Simulation summary

[TiCl3(OH)(H2O)2]⁻ in aqueous solution, spin-1/2 octahedral complex
functional: B3LYP-D4/C-PCM with no outer waters
shortest bond length from Ti to Cl: 2.438 Å
longest bond length from Ti to Cl: 2.482 Å
bond length from Ti to hydroxide: 1.858 Å
shortest bond length from Ti to water: 2.191 Å
longest bond length from Ti to water: 2.255 Å